First-principles data

YGe2NbO8 (I-4m2), Sb_Ge defect (site 1 of 2), 1 of 6 replaced by PBEsol → substitution energy 2.9 eV
TaW(001) slab (P-1), 9.1 Å thick by LDA → work function 4.9 eV
karrooite (magnesium dititanate), Na_Mg defect, 1 of 6 replaced by MS1 → net spin moment of the cell 0.999 μB, largest spin moment on one atom 0.105 μB
Sc2HfIn3(101) slab (P4/mmm), 9.2 Å thick by PET-OMAD-S (machine-learned potential) → surface energy 1.4 J/m²
In2Ga5Sb7 (P1), neutral Ga-on-In antisite (site 1 of 2), 28-atom cell, from the pure elements by BEEF-vdW (remark: doubtful: it includes the strain energy of another functional's geometry) → formation energy -0.4 eV
AgInS2 (silver indium sulfide) (Pna21), (100) surface plane, 14.0 Å thick by r²SCAN+D4 → ionization potential 5.9 eV
TiMoC (R3m), Nb_Mo defect (site 2 of 2), 1 of 8 replaced by PBEsol → substitution energy -0.2 eV
PtS2 (platinum disulfide) (Fd-3m), (001) surface plane, 10.0 Å thick by HSE06 → electron affinity 5.1 eV
KH2MnPO5 (Pmn21) by mTASK (remark: not the ground state) → largest spin moment on one atom 4.704 μB
Pd4Ag(110) slab (Immm), 9.0 Å thick by PBEsol → surface energy 1.5 J/m²
Ca2Au4Ga3Sn (P-4m2), V_Au^× defect (site 2 of 3), cell size N_atoms = 30 by AM05 → density of states within about 0.4 eV of the Fermi level 0.421 states/eV per atom
GaAl2P2Sb (I-4m2) by r2SCAN → formation energy -0.4 eV per atom
ZrTa2(10-10) slab (P63/mmc), 4.8 Å thick by r2SCAN → density of states within about 0.2 eV of the Fermi level 1.193 states/eV per atom
Nb3Rh (Pm-3n), Li substituting for Nb, 1 in 24 by r²SCAN+rVV10 → density of states within about 0.4 eV of the Fermi level 0.759 states/eV per atom
Mg2Zn2S3Te (Cm) by PBEsol → shear modulus (Hill average) 21.55 GPa, Young's modulus (Hill average) 57.59 GPa, Poisson's ratio (Hill average) 0.336, longitudinal speed of sound in a polycrystal 4.887 km/s, transverse speed of sound in a polycrystal 2.430 km/s
In2Ga4P3As3 (P1), As_In^× defect (next to 2 As and 2 P), cell size N_atoms = 24 by r2SCAN → mean outward shift of the defect site's first shell of neighbours -0.012 Å, largest shift of a host atom 0.231 Å